1. tetragonal ScAg<sub>2</sub> (I4/mmm): r2SCAN volume 18.6 Å³ per atom
2. cubic RbNa<sub>3</sub>Mg<sub>4</sub>F<sub>12</sub> (Im-3): r2SCAN electronic permittivity 1.97, lowest optical vibration 17 cm⁻¹, highest vibration at Γ, with the longitudinal shift 571 cm⁻¹, frequency of Na in step with its own copies 181 cm⁻¹
3. Cs4MgBr6 (P4/mnc): r2SCAN density 3.70 g/cm³, energy above competing phases 35 meV/atom, cohesive energy 3.07 eV/atom
4. cubic AuSb (Fm-3m): r2SCAN density 11.42 g/cm³, energy above competing phases 25 meV/atom, states at Fermi level 0.46 per eV per atom
5. ZrGeSb (P4/nmm): PBEsol mean linear thermal expansion at 300 K in the full quasi-harmonic approximation by PBEsol 10.8 10⁻⁶/K, share of the other modes' expansion at 300 K that stiffening modes cancel, by PBEsol 0.0 %
6. ScSCl (Pmmn): r2SCAN+rVV10 holes' distance to the next band at their edge 0.19 eV, electrons' least distance to the next band, among the states near their edge 0.00 eV, holes' least distance to the next band, among the states near their edge 0.14 eV, electron mass in the lightest direction within the layers 1.22 mₑ, ratio of the heaviest to the lightest electron mass within the layers 1.3
7. monoclinic RbHClF (Cm): PBEsol density 2.39 g/cm³
8. tetragonal La<sub>2</sub>IrAs (I4<sub>1</sub>/amd): r2SCAN+rVV10 formation energy -1.12 eV per atom
9. tetragonal Hf<sub>2</sub>MoGe<sub>2</sub> (P4/mbm), element: Ge: PBEsol, harmonic lowest optical phonon at Γ (negative if imaginary) by PBEsol 56 cm⁻¹, highest phonon at Γ without the LO shift by PBEsol 286 cm⁻¹, lowest phonon among the waves that double the cell (negative if imaginary) by PBEsol 60 cm⁻¹, most imaginary phonon (negative, or 0 if there is none) by PBEsol 0 cm⁻¹, top of the phonon spectrum by PBEsol 295 cm⁻¹, mean phonon frequency by PBEsol 173 cm⁻¹
10. monoclinic Cs<sub>2</sub>Pb<sub>2</sub>Si<sub>4</sub>O<sub>11</sub> (C2): r2SCAN formation energy -2.53 eV per atom
11. hexagonal lithium tetrahydridoborate (P6<sub>3</sub>mc): HSE06 calculated band gap 7.75 eV
12. Mg2Cu (Pnma): r2SCAN+rVV10 width of the hyperbolic range of photon energy 0.00 eV, chroma C* 1, lightness L* 92, redness a* 0.00, yellowness b* 1, least plasma energy over polarisations 6.74 eV